Calculated properties

formula & space group & method & remark & result \\
\hline
Ba₇ZnBi₂O₂ & I4/mmm & r2SCAN+rVV10 & - & formation energy -1.48 eV/atom \\
BaPrTcN₄ & P2₁/m & HSE06 hybrid DFT & 4f levels left out & theoretical least direct gap 2.73 eV \\
Rb₂LiTaSe₄ & Fddd & r2SCAN+rVV10 & - & field gradient Vzz (Rb) 1.67 ×10²¹ V/m²; field gradient's asymmetry (Rb) 0.30; quadrupole coupling size (Rb) 5.39 MHz; highest NQR line (Rb) 2.74 MHz; field gradient Vzz (Li) -0.046 ×10²¹ V/m²; field gradient's asymmetry (Li) 0.41 \\
Pt₂FeGa & I4/mmm & r2SCAN meta-GGA & - & nearest neighbours (Pt–Fe) 2.70 Å; nearest neighbours (Pt–Ga) 2.70 Å \\